Simulation summary

crystal & space group & case & functional & remark & result \\
\hline
gas-phase dissociative ionization e⁻ + AlH(nPr) → AlH⁺ + nPr + 2 e⁻ & - & - & ωB97M-V//ωB97X-D3(BJ) & not checked against measurements & minimum energy thermochemically required for the reaction at 0 K 9.82 eV \\
rutile stannic oxide & P42/mnm, tetragonal & pair made of H at an interstitial site and a Sn monovacancy (H_i–V_Sn), charge -3, atom: Sn with 6 O at 1.95 to 2.16 Å, 3.1 Å from the defect & PBEsol ΔSCF on r²SCAN geometries & such values missed their lab check, which had only other elements & E_B(Sn 3d) − E_B(Sn 3d, perfect crystal) -1.54 eV \\
IGZO & P2/m, monoclinic & Mn-for-Ga substitution (Mn_Ga), Ga and Zn ordered in rows, charge +1, spin 3/2, about Cs symmetry, nucleus: Ga with 4 O at 1.88 to 1.90 Å, 3.15 Å from the atom with the most spin & DD-PBE0 on HSE06 geometries & - & ⁶⁹Ga quadrupole coupling constant -9.02 MHz; N↑ − N↓ in the atom's Voronoi cell 0.005 electrons \\
gas-phase reaction In(OAc)3⁻ → In(OAc)2⁻ + OAc & - & - & ωB97M-V//ωB97X-D3(BJ) & not checked against measurements & ΔE of dissociation at 0 K 2.47 eV \\
Si(111), with one Cl on each top Si atom & - & etch step F(g) → F (on its neighbour Si), with the surface's Si-Si parted (the first reaction of F• near the Si-Si back bond of (*Si)2SiCl2; once the site has reacted with 1 Cl2), 1.15 nm² cell & r²SCAN+rVV10 & an adsorbed atom starts beneath the surface; includes the strain of a crowded layer; its electronic state is in doubt; the etchant has already bound at the start; the saddle may be that of another motion & ZPVE correction to the energy barrier measured from the first point of the pathway -0.04 eV; ΔZPE‡ (separated reactants → TS) 0.02 eV \\
gas-phase ion-pair formation e⁻ + Ru(tBu-dad) → Ru⁺ + tBu-dad⁻ + e⁻ & - & tBu-dad: 1,4-di-tert-butyl-1,4-diazabutadiene & ωB97M-V//ωB97X-D3(BJ) & not checked against measurements; far from the other functionals; a ground state's spin is unsure; an atom's spin-orbit lowering may be too small & minimum energy thermochemically required for the reaction at 0 K 9.01 eV \\
MoOCl4 on Si-terminated tetragonal MoSi2(112) with 7.3 preadsorbed H atoms per nm² & - & surface cell area 1.24 nm² & rev-vdW-DF2 & the layer rearranges into a higher form than its reference, and a lower one may exist & nearest surface Si distance from adsorbate Mo 2.54 Å; shortest molybdenum-molybdenum bond from adsorbate to surface 3.40 Å; nearest surface Si distance from adsorbate Cl 2.17 Å; nearest surface Si distance from adsorbate O 1.76 Å; longest Mo–Cl bond in the adsorbed species 2.75 Å; d_Mo–O of the adsorbed species 1.82 Å \\
quartz (silicon dioxide) & P3221, trigonal & pair made of H at an interstitial site and a Hf-for-Si substitution (H_i–Hf_Si), charge -1, C1 symmetry, local vibrational mode: the 2nd highest of 4 & PBEsol at r²SCAN's lattice & - & ω_harm (72-site cell, 1 k-point) 1425 cm^-1 \\
gas-phase dissociative electron attachment e⁻ + B(O)Me → BO⁻ + CH3 & - & - & PBE0-D3(BJ)//ωB97X-D3(BJ) & not checked against measurements & minimum energy thermochemically required for the reaction at 0 K 2.46 eV \\
SiF3CH3(a) → CH3(a) + SiF3(a) on the ruthenium (0001) surface & - & - & harmonic transition-state theory on RPBE//rev-vdW-DF2 & - & log10 of the reverse rate constant in s⁻¹ at 300 °C, per site at unit coverages -1.5; log10 of the reaction probability per gas-surface collision at 300 °C -18.1 \\
Li at an Ta site in a-TaN & - & averaged over sites & PBEsol on r²SCAN geometries & not checked against measurements; a learned potential made the glass; some hops differ from the host atom's; only 2 sites gave a value; sites were chosen for an easy hop of the host's atom & E_bind to an adjacent Ta vacancy (> 0 for attraction) 0.07 eV; activation energy offset from tantalum self-diffusion by vacancy hopping (migration energy difference minus vacancy binding energy) -1.92 eV \\
gaseous Co(SiCl3)⁺ & - & quartet, rearranged, cation of: (trichlorosilyl)cobalt & ωB97X-D3(BJ) & a ground state's spin is unsure & distance between Co and Si 2.296 Å \\
the reaction NH3* + O* → NH2* + OH* on Mo(110) & - & - & harmonic transition-state theory on RPBE//rev-vdW-DF2 & the barrier may be too low, as DFT didn't follow the whole path & log10 of the reverse rate constant in s⁻¹ at 300 °C, per site at unit coverages 8.4 \\
polar orthorhombic (Pca21) Hf0.5Zr0.5O2 with Ca on 3.12% of the cation sites, compensating vacancies on 1.56% of the O sites and uncompensated vacancies on 1.56% of the O sites & - & stress-free, one quasi-random Zr16Hf15CaO62 cell, uniform polarization reversal with the polar and spacer layers swapping roles & r²SCAN+rVV10 & - & volume per cation site at the transition state 33.65 Å³; computed energy gap (at the transition state) 1.44 eV \\
GaN & P63mc & wurtzite structure, in tension along [2-1-13], other stresses relaxed & r²SCAN & - & ρv² of the slowest elastic wave at 17.5% elongation 41.3 GPa \\
hydrogenated amorphous silicon-carbon alloy (a-SiC:H) with 42 at.% H (model composition Si40C44H60) & - & reaction Si-CH3 + NH3 → Si-NH2 + CH4 of one molecule with one Si-CH3 bond, at one 1.85 Å bond chosen for a low-lying TS, where the attacked Si has 4 C neighbors and the leaving C has 3 H and 1 Si, at 105°, 111° and 116° to the bond & r²SCAN+rVV10 & this method missed its lab check on reaction energies; the glass is a bond-switching model & reaction energy (relative to the gas-phase molecule and pristine glass, by-product in the gas phase, negative if exothermic) -0.82 eV \\